DFT results

| crystal | functional | La-O distance to the leaving ligand in the reactant [Å] | total Wiberg-Mayer bond order to the leaving ligand | relaxed force constant of the bond that breaks [N/m] | Bader charge on the leaving ligand in the reactant [e] | electronic dissociation energy to unrelaxed fragments [kJ/mol] |
|---|---|---|---|---|---|---|
| the gas-phase reaction LaCp2(OtBu) → LaCp2 + OtBu | PBE0-D3(BJ) | 2.127 | 1.07 | 243 | -0.70 | 477 |
| gas-phase reaction LaCp2(OSiMe3) → LaCp2 + OSiMe3 | PBE0-D3(BJ) | 2.158 | 0.97 | 217 | -0.73 | 542 |